DFT results

compound  symmetry  case  lab value  theory  remark  result
TiCoSi  P-62m  -1.5% biaxial strain in the (10-10) plane  -  r2SCAN  -  lattice constant c 3.649 Å; density 5.978 g/cm³; mean distance to the nearest neighbour 2.378 Å; shortest distance from Ti to its first shell of neighbours 2.532 Å; longest distance from Ti to its first shell of neighbours 3.099 Å; strain normal to the (10-10) plane 1.190 %
USbBi  P4/nmm  biaxially strained by +3.6% in the (100) plane  -  PBEsol  -  lattice constant c 8.956 Å; density 11.21 g/cm³; mean distance to the nearest neighbour 3.109 Å; shortest distance from Bi to its first shell of neighbours 3.072 Å; longest distance from Bi to its first shell of neighbours 3.924 Å; strain normal to the (100) plane -3.741 %
Cd4MgO5  I4/m  -1% [100] uniaxial strain  -  HSE06  -  lattice constant c 4.652 Å; density 7.401 g/cm³; mean distance to the nearest neighbour 2.219 Å; shortest distance from Mg to its first shell of neighbours 2.141 Å; longest distance from Mg to its first shell of neighbours 2.326 Å; mean transverse strain 0.341 %
Si7Ge2Sn5  R3m  -2.4% biaxial strain in the (10-10) plane  -  r2SCAN  -  lattice constant c 69.63 Å; density 4.505 g/cm³; mean distance to the nearest neighbour 2.448 Å; shortest distance from Sn to its first shell of neighbours 2.539 Å; longest distance from Sn to its first shell of neighbours 2.772 Å; strain normal to the (10-10) plane 1.546 %
Zn4AuPt3  P4/mmm  +1.5% [100] uniaxial strain  -  r2SCAN  -  lattice constant c 14.02 Å; density 14.81 g/cm³; mean distance to the nearest neighbour 2.669 Å; shortest distance from Zn to its first shell of neighbours 2.645 Å; longest distance from Zn to its first shell of neighbours 2.915 Å; mean transverse strain -0.570 %
Ca3NiMnO6  R-3c  -2.4% biaxial strain in the (11-20) plane  unstrained Ca3NiMnO6 (K4CdCl6 type, R-3c): a = 9.096, c = 10.567 Å  r2SCAN  not the ground state  lattice constant c 10.26 Å; density 4.479 g/cm³; mean distance to the nearest neighbour 2.027 Å; shortest distance from Ni to its first shell of neighbours 2.077 Å; longest distance from Ni to its first shell of neighbours 2.108 Å; strain normal to the (11-20) plane 1.669 %
SnAg3  P63/mmc  biaxially strained by +0.8% in the (10-10) plane  unstrained SnAg3 (Cu3Ti type (oP8), Pmmn): density = 9.93 g/cm³  r2SCAN  -  lattice constant c 4.822 Å; density 9.673 g/cm³; mean distance to the nearest neighbour 2.956 Å; shortest distance from Sn to its first shell of neighbours 2.989 Å; longest distance from Sn to its first shell of neighbours 3.043 Å; strain normal to the (10-10) plane -1.012 %
K4WO5  I4  -1% biaxial strain in the (110) plane  -  HSE06  -  lattice constant c 5.521 Å; density 3.891 g/cm³; mean distance to the nearest neighbour 2.158 Å; shortest distance from W to its first shell of neighbours 1.790 Å; longest distance from W to its first shell of neighbours 1.901 Å; strain normal to the (110) plane 1.219 %
ZnRh4Zr2Sc  R-3m  biaxially strained by +1.5% in the (11-20) plane  -  r2SCAN  -  lattice constant c 22.52 Å; density 8.866 g/cm³; mean distance to the nearest neighbour 2.724 Å; shortest distance from Zn to its first shell of neighbours 2.752 Å; longest distance from Zn to its first shell of neighbours 3.180 Å; strain normal to the (11-20) plane -1.844 %
WC  P4/nmm  +1.5% biaxial strain in the (100) plane  unstrained WC (phase not stated): density = 15.6 g/cm³ (ceramic, hot-pressed, W2C second phase present, Archimedes water immersion)  r2SCAN  -  lattice constant c 4.626 Å; density 15.22 g/cm³; mean distance to the nearest neighbour 2.174 Å; shortest distance from W to its first shell of neighbours 2.174 Å; longest distance from W to its first shell of neighbours 2.343 Å; strain normal to the (100) plane -1.060 %
Al5RhZr  P4/mmm  biaxially strained by -1.6% in the (100) plane  -  r2SCAN  -  lattice constant c 6.646 Å; density 4.759 g/cm³; mean distance to the nearest neighbour 2.581 Å; shortest distance from Al to its first shell of neighbours 2.461 Å; longest distance from Al to its first shell of neighbours 2.940 Å; strain normal to the (100) plane 0.771 %
CFN  Imm2  -  -  r²SCAN+D3(BJ)  -  lattice constant c 5.348 Å; density 1.564 g/cm³; mean distance to the nearest neighbour 1.187 Å
AgMoCl6  R-3  +1% [1-100] uniaxial strain  -  r2SCAN  -  lattice constant c 17.10 Å; density 3.617 g/cm³; mean distance to the nearest neighbour 2.384 Å; shortest distance from Cl to its first shell of neighbours 2.338 Å; longest distance from Cl to its first shell of neighbours 2.346 Å; mean transverse strain -0.279 %
PdNiPt8La2  P6/mmm  biaxially strained by -1% in the (10-10) plane  -  r2SCAN  -  lattice constant c 17.13 Å; density 15.42 g/cm³; mean distance to the nearest neighbour 2.695 Å; shortest distance from Pd to its first shell of neighbours 2.687 Å; longest distance from Pd to its first shell of neighbours 2.698 Å; strain normal to the (10-10) plane 1.002 %
InPtU  P-62m  biaxially strained by +1.5% in the (10-10) plane  unstrained InPtU (Fe2P type, P-62m): c = 4.058 Å  PBEsol  -  lattice constant c 4.190 Å; density 14.31 g/cm³; mean distance to the nearest neighbour 2.838 Å; shortest distance from U to its first shell of neighbours 2.991 Å; longest distance from U to its first shell of neighbours 3.395 Å; strain normal to the (10-10) plane -1.754 %
In5Ga3Te4Se4  P3m1  -  -  HSE06+D3  doubtful: the cell may not be fully relaxed  lattice constant c 34.46 Å